First-principles data

formula  symmetry  system  functional  ¹³C isotropic hyperfine parameter a_iso [MHz]  dipolar ¹³C hyperfine coupling constant T (A∥ = a_iso + 2T) [MHz]  ∫(ρ↑ − ρ↓) dV over the atom's Voronoi cell [electrons]  integrated s spin density inside the atomic PAW sphere [electrons]  integrated p spin density inside the atomic PAW sphere [electrons]
C  Fd-3m  Mg on C's site next to O on C's site, charge +2, spin 1, about C3v symmetry, nucleus: C with 4 C at 1.52 to 1.55 Å, 2.32 Å from the atom with the most spin, mean of 3 alike  HSE  12.1  2.58  0.037  0.004  0.025